First-principles data

GGA-PBEsol gives monoclinic GaAlPSb [No. 8] (biaxially strained by -1.5% in the ordered crystal's own (10$\bar{1}$0) plane) a theoretical gap between filled and empty levels of 0.196 eV.
vdW-DF2 predicts that the neutral hydrogen interstitial in 4H-germanium (72-atom host supercell) has a theoretical gap between filled and empty levels of 0.000 eV.
GGA-PBEsol gives fluorine replacing oxygen in orthorhombic YCuOS [No. 25] (biaxially strained by +1.6% in the ordered crystal's own (001) plane, 1 out of 8) a theoretical gap between filled and empty levels of 0.000 eV and a theoretical widest gap near the Fermi level of 0.201 eV.
mBJ predicts that a neutral Na vacancy in NaSi2 [P4132] (24-atom cell) has a theoretical gap between filled and empty levels of 0.000 eV.
LDA gives silicon replacing germanium in trigonal magnesium germanium nitride [No. 156] (1 in every 9 substituted) a theoretical gap between filled and empty levels of 0.128 eV.
GGA-PBEsol predicts that a neutral bismuth vacancy in hexagonal K$_2$Hg$_2$BiSb [No. 187] (24-atom host supercell) (remark: doubtful: the moment doesn't fit the electron count, so bands are partly filled on this k-mesh) has a theoretical gap between filled and empty levels of 0.000 eV.
r²SCAN predicts that In5Al2As5Sb2 [R3m] has a theoretical gap between filled and empty levels of 0.000 eV.
r²SCAN+rVV10 gives bismuth replacing tin in orthorhombic SnGeSeTe [No. 31] (doped with 25% bismuth, biaxially strained by -3% in the ordered crystal's own (010) plane) a theoretical gap between filled and empty levels of 0.000 eV.
r²SCAN+D4 predicts that triclinic ordered Cd$_{0.5}$Hg$_{0.5}$Se [No. 1] has a theoretical gap between filled and empty levels of 0.095 eV.
HSE gives N substituting for O in rutile HfO2 [P42/mnm] (1 in 16) a theoretical gap between filled and empty levels of 2.675 eV, a net spin moment of the cell of 1 μB and a largest spin moment on one atom of 0.545 μB.
GGA-PBEsol gives a neutral antimony-on-calcium antisite (site 1 of 2) in rhombohedral Ca$_4$In$_4$SbAs$_3$ [No. 160] (24-atom host supercell) a theoretical gap between filled and empty levels of 0.000 eV.
r²SCAN0 gives magnesium replacing indium in trigonal InGaAlP$_3$ [No. 156] (biaxially strained by +1% in the ordered crystal's own (0001) plane, 1 out of 4) a theoretical gap between filled and empty levels of 0.000 eV.